LaPdZn2Si(010) slab [Imm2], slab thickness = 8.6 Å by r²SCAN (remark: doubtful) -> density of states within about 0.2 eV of the Fermi level 0.487 states/eV per atom
CsCrSe2 [R-3m], (11-20) surface, 3.9 Å film by HSE (remark: doubtful: it includes the strain energy of another functional's geometry) -> surface energy 0.22 J/m2
Sr2Rh4ZnSn3 [P-4m2] by r²SCAN -> density of states within about 0.4 eV of the Fermi level 0.452 states/eV per atom
zinc metastannate (ZnSnO3) [R3m], 2D sheet, 1-layer by PBEsol+D3 -> work function 5.61 eV
Pd2In [Pnma], (001) surface, 4.1 Å film by GGA-PBEsol -> density of states within about 0.2 eV of the Fermi level 0.572 states/eV per atom
manganese aluminum (MnAl) [I41/amd] by r²SCAN -> net magnetic moment 1.46 μB/atom
Cs2NbSeCl5 [I4mm], (100) surface, 3.6 Å film by DFT-LDA -> ionization energy 6.27 eV
CaHF [Pmc21] by N12 -> volume 11.8 Å³/atom
ScHf6N8 [Fm-3m], neutral Sc_{Hf} center, 30-site supercell by GGA-PBEsol -> density of states within about 0.4 eV of the Fermi level 0.145 states/eV per atom
RuCoPbO6 [P312], neutral H_{i} center, 27-site supercell by r²SCAN+rVV10 -> density of states within about 0.4 eV of the Fermi level 0.358 states/eV per atom, spin polarisation near the Fermi level 39.00 %, net spin moment of the cell 5.05 μB, largest spin moment on one atom 1.189 μB
Ti3AuC [Pm-3m], neutral V_{C} center, 40-atom simulation cell, with respect to the elemental phases by r²SCAN (remark: doubtful) -> formation energy 2.88 eV
ordered Cs0.5Li0.5I [P4/nmm], neutral V_{Li} center, 64-site supercell by HSE -> calculated widest gap near the Fermi level 4.489 eV, calculated gap between filled and empty levels 0.000 eV
Au3In3BiSb2 [P3m1] by PET-MAD-S 1.6 (machine-learned potential) -> volume 25.6 Å³/atom
SnSbO2Cl [Cmcm] by r²SCAN (remark: doubtful) -> hole mass (harmonic mean over directions) 0.865 m_e
Ta2S3, (110) thin film, ≈11 Å thick, Ta → V substitution at the outermost Ta sites by HSE -> ionization energy 3.50 eV
V2Au(001) slab [C2/m], slab thickness = 17.7 Å by GGA-PBEsol -> density of states within about 0.2 eV of the Fermi level 1.079 states/eV per atom
Rb2FeI4 [P21] by PBEsol0 -> calculated gap between filled and empty levels 3.974 eV, largest spin moment on one atom 3.562 μB
BaAu2SnSeS3 [P1] by HSE -> mean distance from Se to its 2 nearest neighbours 2.492 Å
rhenium ditelluride (ReTe2), (001) thin film, ≈13 Å thick, Te → S substitution at the outermost Te sites by GGA-PBEsol -> work function 4.97 eV
HfZr3Nb, (010) thin film, roughly 14 angstroms thick, using the ordered phase's crystallographic axes, outermost zirconium atoms replaced by tantalum by GGA-PBEsol -> density of states within about 0.2 eV of the Fermi level 1.299 states/eV per atom
AgAu5In2 [C2] by r²SCAN -> mean distance from Ag to its 12 nearest neighbours 2.962 Å, mean distance from Au to its 12 nearest neighbours 2.966 Å
YTaN2O [Pmc21] by r²SCAN+D3(BJ) (remark: doubtful) -> mean electron effective mass 1.01 m_e
Y3RhGa3Sn2 [P-62m], (10-10) surface, 6.2 Å film by r²SCAN+SOC -> work function 3.65 eV
CaP4(010) slab [P21/c], slab thickness = 7.7 Å by HSE -> surface energy 0.86 J/m2